Simulation summary

Crystal	Space group	System	Method	Shortest Co-Co distance (among the unstrained crystal's neighbours, at the highest stress) [Å]	Longest Co-Co distance (among the unstrained crystal's neighbours, at the highest stress) [Å]	Shortest Fe-Fe distance (among the unstrained crystal's neighbours, at the highest stress) [Å]	Longest Fe-Fe distance (among the unstrained crystal's neighbours, at the highest stress) [Å]	Shortest Co-Fe distance (among the unstrained crystal's neighbours, at the highest stress) [Å]	Longest Co-Fe distance (among the unstrained crystal's neighbours, at the highest stress) [Å]
CoFe	No. 221	fully relaxed (110)[1-11] shear deformation	PBEsol	2.62	3.09	2.62	3.09	2.4	2.49